We ran DFT (r2SCAN) on NiPd4Au6 (C2/m) and found that its formation energy is -0.06 eV/atom.
We ran r2SCAN+U on Mg2Pd3Ti2O12 (P2/m) and found that its magnetization M is 0.00 Bohr magnetons per atom.
When a (10-2)-oriented LiNd2RuO6 surface (P21/c) is calculated with DFT (r2SCAN), the surface energy γ is 1.15 J/m².
We ran r2SCAN+rVV10 on K3Mg3Al5Ir4O24 (P312) and found that its K_0 is 56 GPa.
We ran r2SCAN+U+rVV10 on NiSn2O5 (Pm) and found that its D_calc is 6.88 g/cm³ and its energy relative to competing phases is 30 meV/atom.
We ran DFT (r2SCAN) on Sr2Al2O5 (C2/c) and found that its formation energy is -3.22 eV/atom.
We ran DFT (r2SCAN) on VReOsGe (F-43m) and found that its elastic shear modulus is 114 GPa and its E is 304 GPa.
We ran DFT (r2SCAN) on Ni9Rh4In3 (P-43m) and found that its magnetization M is 0.41 Bohr magnetons per atom.
We ran r2SCAN+rVV10 on a (101)-oriented Be4As2S surface (I-4m2) and found that its surface energy γ is 0.72 J/m².
When Mo2SiO6 (P42/mnm) is calculated with DFT (r2SCAN), the max. atomic moment is 0.44 Bohr magnetons, the μ_0M_s is 0.00 T, the abs((N_↑ − N_↓)/(N_↑ + N_↓)) at E_F is 0.00 % and the energetic preference for ferromagnetism over the lowest-lying alternative ordering is -20 meV per magnetic atom.
We ran hybrid DFT (HSE06) on Be3(BO3)(CO3)(OH) (P1) and found that its theoretical VBM–CBM gap is 7.29 eV.
When Ni4Pd3Cu (R-3m) is calculated with DFT (r2SCAN), the formation energy is 0.05 eV/atom.
We ran r2SCAN+rVV10 on PbTiO4 (C2/c) and found that its D_calc is 7.76 g/cm³, its energy relative to competing phases is 61 meV/atom and its atomization energy per atom is 5.38 eV/atom.
We ran r2SCAN+U on CuAlCrO4 (C2/c) and found that its D_calc is 5.02 g/cm³.
When Li6O2(O2) (P21/c) is calculated with DFT (r2SCAN), the volume is 8.3 Å3/atom.
When a (110)-oriented Na2ZnSnO4 surface (I-42m) is calculated with DFT (r2SCAN) (remark: may be polar), the surface energy γ is 1.41 J/m².